Simulation summary

a bilayer of boron phosphide on MoSSe (Se-Mo-S from the bottom) in AbA Bc stacking (stacking order: bottom → top, anions: uppercase, in-plane lattices: strained to match) was studied in optB86b-vdW (remark: not checked against measurements), where its potential step ΔV (upper minus lower vacuum) equals -520.7 mV, its interlayer shear mode (SM) frequency for rigid layers equals 28.6 cm^-1 and its interlayer breathing frequency ωLB in the rigid-layer model equals 58.7 cm^-1. The band of the O-H stretch of hydrogen-bonded OH bonded to Ga and In (the lower in wavenumber of 2 such; one mode per cell) at the reacting site after the step O-H* + MoO2Cl2 → O-MoO2Cl* + HCl on amorphous InGaZnO4 with 6.9 OH per nm² (1.2 nm² cell) was studied in rev-vdW-DF2 (remark: one small patch, and a learned potential made the glass; the product may have lower forms), where its d_avg of the bonds involved in the stretching mode equals 1.001 Å.